Computed values

When substitutional oxygen on the chlorine site in DyNa$_{3}$Cl$_{6}$ (No. 14) (crystallographic site 4e, x/a = 0.25, y/b = 0.69, z/c = 0.42) is calculated with r2SCAN+rVV10 with HSE06 band edges, the 300 K emission peak width (FWHM) for capture of a CBM electron by the 0 charge state is 0.79 eV.

We ran DFT-r2SCAN on the (0001) surface of Ba3Rh2RuO9 (R3m) (ending in half a plane of Rh over 3 O) and found that its work function is 3.68 eV.

We ran DFT-HSE06 on a fluorine interstitial neighboring substitutional hafnium on the silicon site in α-quartz SiO$_{2}$ (remark: Hf_Si–F_i(+1) can rearrange into a lower defect; Hf_Si–F_i can rearrange into a lower defect; the host may rearrange around Hf_Si–F_i(+1); shallow levels aren't counted) and found that its maximum stable defect charge q is 1 e.

We ran DFT-HSE06 on a vacant rubidium site in YRbS$_{2}$ (No. 166) (remark: further charges may be stable) and found that its charge-state transition level (+/-) referenced to the VBM is 0.52 eV and its charge-state transition level (+/-) under the CBM is 2.75 eV.

We ran r2SCAN+rVV10 with HSE06 band edges on substitutional bromine on the sulfur site in TlGeS$_{2}$ (No. 62) (Wyckoff 4c, x = 0.01, y = 0.25, z = 0.92, in the chemical potential limit that most favors the defect) and found that its ΔE$_{f}$(q = +1) with the Fermi energy at the VBM is -0.50 eV and its ΔE$_{f}$(q = -1) with the Fermi energy at the VBM is 1.97 eV.

When an AlAuLa(100) slab (No. 62) (terminated by Au over Al) is calculated with DFT-r2SCAN, the azimuthally averaged tensile surface stress is 0.4 N/m.

When an Ag$_{3}$Sb(010) slab (No. 59) (terminated by a half-occupied layer of AgSb over 2 Ag) is calculated with DFT-r2SCAN, the work function is 4.58 eV.

We ran r2SCAN+rVV10 on a Sr$_{4}$SeS$_{3}$(201) slab (No. 12) (terminated by a half-occupied layer of Se over Sr, from the bulk band edges) and found that its EA is 2.54 eV.

When substitutional chlorine on the oxygen site in Li$_{2}$OHI (No. 62) (in the growth limit that most favours this defect) is calculated with r2SCAN with HSE06 band edges, the energy of defect formation with the Fermi level at the gap centre is 3.06 eV.

We ran r2SCAN with HSE06 band edges on substitutional sulfur on the fluorine site in PdF$_{4}$ (No. 43) (16b lattice site, (x, y, z) = (0.11, 0.09, 0.78), host decomposition phases as chemical reservoirs) (remark: further charges may be stable) and found that its ΔE$_{f}$(q = +1) with the Fermi energy at the VBM is 5.92 eV and its ΔE$_{f}$(q = 0) with the Fermi energy at the VBM is 7.97 eV.

When the (11-20) surface of Tl3PO4 (P63) (ending in Tl over Tl, from the bulk band edges) is calculated with DFT-HSE06, the EA is 2.03 eV.

When a neutral Zr vacancy in Zr2Al3 (Fdd2) (Zr-rich) is calculated with DFT-r2SCAN, the defect formation enthalpy ΔH$_{f}$ is 3.70 eV.